DFT results

RPBE on rescaled r²SCAN geometries run on Mo [Im-3m], free-standing 1.18 nm thick (111) film, 13 atomic layers, with 5.8 Cl atoms/nm² adsorbed in an ordered layer on the top face, 300 K, current along [1-21] (remark: not checked against measurements) finished: G_ball/W (ΔEF = -0.2 eV) = 6.33 G₀/nm, G_ball/W (ΔEF = -0.1 eV) = 6.57 G₀/nm, G_ball/W (ΔEF = +0.1 eV) = 6.22 G₀/nm, G_ball/W (ΔEF = +0.2 eV) = 4.23 G₀/nm
ωB97M-V/SMD//B3LYP-D4 run on intermediate in the aqueous oxidation of the Si-Ge bond of Si(GeH3)2(OH)-GeH3 (a cluster model of SiGe) by H2O2 with HCl, 3 further explicit waters, etchant at 1 mol/L, its parts already together, multistep oxidation; at this point: adduct finished: Wiberg bond order between the central Si and the leaving Ge = 0.94, intrinsic atomic orbital partial charge on the central silicon atom = 0.55 e, leaving Ge atom charge (IAO) = 0.23 e
PBEsol run on α-cristobalite SiO2(101) with 4.9 single silanols per nm², band of the antisymmetric deformation of CH3 bonded to Si (6 modes per cell) at the reacting site before the step O-SiMe3* + AlMe3 → O-AlMe2* + SiMe4 (earlier: SiMe3(NMe2) binds at O-H and loses NMe2 as HNMe2), 1.6 nm² cell (remark: such values missed their lab check in r2SCAN+rVV10) finished: intensity-weighted band centre (harmonic) = 1388 cm⁻¹
r²SCAN on r²SCAN+rVV10 geometries run on bare Ir(111), C atom (in C11H10Co2O5; bonded to O and Co, and to Ir of the surface; one of 2 alike) of the adsorbed product of the step CCTBA → CO* + C11H10Co2O5* (CCTBA dissociates at its Co-C bond), coverage 0.98 per nm² (remark: the product may have lower forms) finished: Bader effective charge of carbon in the ground state = 0.86 e, Bader charge of C with the core hole (hole charge included) = 0.17 e, ΔN_Bader of the adsorbate (core-hole state minus ground state, overestimates charge transfer) = 1.04, initial-state C 1s CLS range over like atoms (max − min) = 0.09 eV